DFT results

formula & system & functional & remark & thermochemical threshold energy at 0 K [eV] \\
\hline
dissociative electron attachment to gas-phase YH yielding H⁻ and Y & - & ωB97M-V//ωB97X-D3(BJ) & not checked against measurements; an atom's spin-orbit lowering may be too small & 2.03 \\
gas-phase ion-pair formation e⁻ + VMe → V⁺ + CH3⁻ + e⁻ & - & r²SCAN-D4//ωB97X-D3(BJ) & not checked against measurements & 9.24 \\
the gas-phase dissociative ionization e⁻ + SnF3Br → SnF3⁺ + Br + 2 e⁻ & - & PBE0-D3(BJ)//ωB97X-D3(BJ) & not checked against measurements & 13.17 \\
gas-phase ion-pair formation e⁻ + tmeda → CH2NMe2⁺ + CH2NMe2⁻ + e⁻ & parent molecule: tetramethylethylenediamine & CCSD(T)//ωB97X-D3(BJ) & not checked against measurements & 8.74 \\
the gas-phase dissociative electron attachment e⁻ + TaCl5(NCMe) → TaCl4(NCMe) + Cl⁻ & NCMe: acetonitrile & r²SCAN-D4//ωB97X-D3(BJ) & not checked against measurements & 0.15 \\
dissociative electron capture by gaseous MnBr$_{2}$ to give MnBr + Br⁻ & - & CCSD(T)//ωB97X-D3(BJ) & not checked against measurements & 0.64 \\
the gas-phase dissociative electron attachment e⁻ + Ge(tBu)Cl3 → GeCl3⁻ + tBu & - & B2GP-PLYP-D3(BJ)//ωB97X-D3(BJ) & not checked against measurements & -0.61 \\
the gas-phase dissociative ionization e⁻ + AlH2Me → AlHMe⁺ + H + 2 e⁻ & - & r²SCAN-D4//ωB97X-D3(BJ) & not checked against measurements & 10.17 \\
gas-phase dissociative ionization e⁻ + InH(OMe)2 → In(OMe)2 + H⁺ + 2 e⁻ & - & ωB97M-V//ωB97X-D3(BJ) & not checked against measurements & 16.37 \\
dissociative electron ionisation of an isolated GaHFCl molecule into GaFCl⁺, atomic hydrogen and 2 outgoing electrons & - & CCSD(T)//ωB97X-D3(BJ) & not checked against measurements & 12.01 \\
dissociative electron ionisation of an isolated GaF$_{2}$(OH) molecule into GaF(OH)⁺, atomic fluorine and 2 outgoing electrons & - & CCSD(T)//ωB97X-D3(BJ) & not checked against measurements & 13.81 \\
dissociative ionization of gaseous Co(CO)$_{2}$(NO)(N$_{2}$) to Co(CO)(NO)(N$_{2}$)⁺ + CO + 2e⁻ by electron impact & - & r²SCAN-D4//ωB97X-D3(BJ) & not checked against measurements & 9.56 \\
the gas-phase dissociative electron attachment e⁻ + SiF3(NH2) → SiF2(NH2)⁻ + F & - & r²SCAN-D4//ωB97X-D3(BJ) & not checked against measurements & 5.38 \\
gas-phase dissociative ionization e⁻ + n-Si4H10 → SiH3SiH2SiH2 + SiH3⁺ + 2 e⁻ & parent molecule: tetrasilane & CCSD(T)//ωB97X-D3(BJ) & not checked against measurements & 11.27 \\
gas-phase dissociative electron attachment e⁻ + GeCl3(Me-amd) → GeCl2(Me-amd) + Cl⁻ & Me-amd: N,N'-dimethylacetamidinato & ωB97M-V//ωB97X-D3(BJ) & not checked against measurements & 0.17 \\
the gas-phase dissociative ionization e⁻ + IrF3(OH) → IrF2(OH) + F⁺ + 2 e⁻ & - & B2GP-PLYP-D3(BJ)//ωB97X-D3(BJ) & not checked against measurements & 21.06 \\
gas-phase ion-pair formation e⁻ + IrCp(C2Me2)(CO) → Ir(C2Me2)(CO)⁺ + Cp⁻ + e⁻ & C2Me2: 2-butyne & r²SCAN-D4//ωB97X-D3(BJ) & not checked against measurements & 8.88 \\
H⁺ fragment ion production via e⁻ + CHClBrI → CClBrI + H⁺ + 2e⁻ in the gas phase & - & B2GP-PLYP-D3(BJ)//ωB97X-D3(BJ) & this method's mean absolute error is over its lab check's limit & 17.41 \\
dissociative electron capture by gaseous SiF(SH) to give Si(SH) + F⁻ & - & CCSD(T)//ωB97X-D3(BJ) & not checked against measurements & 2.78 \\
EI fragmentation SnO + e⁻ → O⁺ + Sn + 2e⁻ in the gas phase & - & B2GP-PLYP-D3(BJ)//ωB97X-D3(BJ) & not checked against measurements; an atom's spin-orbit lowering may be too small & 19.16 \\
gas-phase ion-pair formation e⁻ + Hf(NMe2)2 → Hf(NMe2)⁺ + NMe2⁻ + e⁻ & - & PBE0-D3(BJ)//ωB97X-D3(BJ) & not checked against measurements & 9.32 \\
formation of the Mn(CO)₄⁺/I⁻ ion pair in electron collisions with free MnI(CO)₄ molecules & - & PBE0-D3(BJ)//ωB97X-D3(BJ) & not checked against measurements; a ground state's spin is unsure & 6.82 \\
gas-phase ion-pair formation e⁻ + Mo(NtBu)(OH)2 → Mo(OH)2⁻ + NtBu⁺ (rearranged) + e⁻ & - & r²SCAN-D4//ωB97X-D3(BJ) & not checked against measurements; a ground state's spin is unsure & 10.02 \\
gas-phase dissociative electron attachment e⁻ + AlMe(NMe3) → Al(NMe3) + CH3⁻ & - & ωB97M-V//ωB97X-D3(BJ) & not checked against measurements & 3.03 \\